Computed values

Li₃Cu₈ (P1̄), (101̄)-oriented surface by r2SCAN -> surface energy 1.1 J m⁻²